1. amorphous SiO<sub>2</sub> surface with an OH density of 4.1 nm⁻², reaction O-H* + HfCp2Cl2 → O-Hf(C5H5)Cl2* + CpH (HfCp2Cl2 = dichlorobis(cyclopentadienyl)hafnium) at a full inhibitor layer of bis(dimethylamino)dimethylsilane (bound by SiMe2(NMe2)2 + H* → SiC4H12N* + C2H7N; 2.1 per nm²), lateral cell area: 1.45 nm²: ωB97M-V//r²SCAN+rVV10 (remark: not checked against measurements; one patch of a glass that a learned potential made; the slab has a lower form) ΔE<sub>TS</sub> (vs. separated reactants) 1.40 eV, ΔE‡ (from the adsorbed state) 2.39 eV, ΔE‡ shift of the TS level by the inhibitor (inhibited − uninhibited, best site on each) 1.21 eV, adsorbed-product state energy with respect to the isolated reactants 0.65 eV, overall reaction energy, separated reactants to separated products 0.31 eV
2. amorphous Al<sub>2</sub>O<sub>3</sub> surface with an OH density of 7.2 nm⁻², reaction butanal → butanal* (bound by its C and its O), lateral cell area: 1.11 nm²: ωB97M-V//r²SCAN+rVV10 (remark: r2SCAN+rVV10 missed its lab check on barriers; one patch of a glass that a learned potential made; the slab has a lower form) ΔE<sub>TS</sub> (vs. separated reactants) -0.58 eV
3. pristine Ru(0001), reaction [C3H7O]* + HfCl4 → Cl* + [C3H7O]HfCl3* at a full inhibitor layer of isopropanol (bound by iPrOH → C3H7O* + ½ H2; 3.8 per nm²), less one molecule per cell,, lateral cell area: 1.57 nm²: r²SCAN+rVV10 (remark: not checked against measurements; a higher saddle may lie on the way; an unconfirmed saddle) ΔE<sub>TS</sub> (vs. separated reactants) -3.20 eV, ΔE‡ (from the adsorbed state) 0.22 eV
4. clean TiN(100) surface, reaction [C4H7O]* + RuCp2 → C5H5* + [C4H7O]Ru(C5H5)* (RuCp2 = bis(cyclopentadienyl)ruthenium) at a full inhibitor layer of butanal (bound by butanal → C4H7O* + ½ H2; 5.6 per nm²), less one molecule per cell,, lateral cell area: 1.78 nm²: optB88-vdW//r²SCAN+rVV10 (remark: not checked against measurements; from a constrained structure, not a true saddle; the constraint may raise the top) ΔE<sub>TS</sub> (vs. separated reactants) 2.73 eV, ΔE‡ (from the adsorbed state) 3.48 eV
5. bare Cu(111), reaction RuO4 → RuO3* + O* at a full inhibitor layer of butylphosphonic acid (bound by BuPO3H2 → PC4H10O3* + ½ H2; 5.4 per nm²), less one molecule per cell,, 1.48 nm² cell: rev-vdW-DF2//r²SCAN+rVV10 (remark: not checked against measurements; from a constrained structure, not a true saddle; the inhibitors move aside, over an unknown barrier; the reference layer relaxed to a lower form; the top may be a constrained point on the way into the layer) ΔE<sub>TS</sub> (vs. separated reactants) 0.17 eV, ΔE‡ shift of the TS level by the inhibitor (inhibited − uninhibited, best site on each) 1.97 eV
6. pristine W(110), reaction Hf(OtBu)4 → C16H35HfO4* + H* (by C-H scission; Hf(OtBu)4 = tetrakis(tert-butoxo)hafnium) at a full inhibitor layer of butanethiol (bound by BuSH → C4H9* + S* + ½ H2; 2.7 per nm²), less one molecule per cell,, lateral cell area: 1.48 nm²: rev-vdW-DF2//r²SCAN+rVV10 (remark: not checked against measurements) ΔE<sub>TS</sub> (vs. separated reactants) -0.19 eV, ΔE‡ (from the adsorbed state) 0.84 eV, ΔE‡ shift of the TS level by the inhibitor (inhibited − uninhibited, best site on each) 2.04 eV, adsorbed-product state energy with respect to the isolated reactants -1.26 eV
7. amorphous HfO<sub>2</sub> surface with an OH density of 6.7 nm⁻², reaction O-H* + HfCp2Cl2 → O-Hf(C5H5)Cl2* + CpH (HfCp2Cl2 = dichlorobis(cyclopentadienyl)hafnium) at a full inhibitor layer of aniline (bound by aniline + OH* → C6H6N* + H2O; 4.2 per nm²), less one molecule per cell,, lateral cell area: 1.19 nm²: r²SCAN+rVV10 (remark: not checked against measurements; from a constrained structure, not a true saddle; one patch of a glass that a learned potential made) ΔE<sub>TS</sub> (vs. separated reactants) 1.52 eV, ΔE‡ (from the adsorbed state) 2.43 eV, ΔE‡ shift of the TS level by the inhibitor (inhibited − uninhibited, best site on each) 2.23 eV
8. amorphous Si<sub>3</sub>N<sub>4</sub> with 4.3 NH<sub>2</sub> and 4.3 NH per 100 Å² of surface, reaction N-H* + MoO2Cl2 → N-MoO2Cl* + HCl at a full inhibitor layer of methanesulfonic acid (bound by MeSO3H + NH2* → CH3SO3* + NH3; 3.4 per nm²), lateral cell area: 1.16 nm²: ωB97M-V//r²SCAN+rVV10 (remark: not checked against measurements; its edge-sharing tetrahedra may be unusually reactive; one patch of a glass that a learned potential made; the slab has a lower form) ΔE<sub>TS</sub> (vs. separated reactants) 0.94 eV, ΔE‡ (from the adsorbed state) 1.80 eV, adsorbed-product state energy with respect to the isolated reactants -0.07 eV, overall reaction energy, separated reactants to separated products 0.22 eV